Computed values

Within r2SCAN meta-GGA, Sr2HTeF [I-4m2] is found to have a me* in the ab plane of 0.81 mₑ and an electron effective mass along the c axis of 0.46 mₑ.

MgSc2HfS6 [R3] was studied in r2SCAN shifted to the HSE06 gap, where its direct-transition absorption onset at α = 1 × 10⁴ cm⁻¹ equals 2.88 eV, its computed offset of the absorption onset above the band gap equals 0.25 eV, its direct-transition absorption onset at α = 10 × 10⁴ cm⁻¹ equals 3.13 eV, its α at 589 nm (direct transitions only) equals 0.00 per μm and its ideal solar cell efficiency for a 0.5 μm thick absorber with direct absorption only equals 5.5 %.

BrFIRb₃ [C2/m] was studied in r2SCAN+rVV10, where its modulus of the bromine nuclear quadrupole coupling e²Qq/h equals 6.84 MHz, its highest-frequency Br NQR line equals 3.80 MHz, its EFG Vzz (F) equals 0.49 ×10²¹ V/m² and its fluorine electric field gradient (EFG) asymmetry parameter equals 0.88.

Within r2SCAN meta-GGA, La₂PPd₃ [Fmmm] is found to have a bulk resistivity times mean free path along the axis where the product is largest of 81.5 ×10⁻¹⁶ Ω m².